Calculated properties

| Crystal | Symmetry | Method | Theoretical band gap [eV] |
|---|---|---|---|
| Ba$_{2}$SeS$_{2}$ | C2/m, No. 12 | HSE | 2.41 |
| IrTeBr | P3m1 | rev-vdW-DF2 | 0.95 |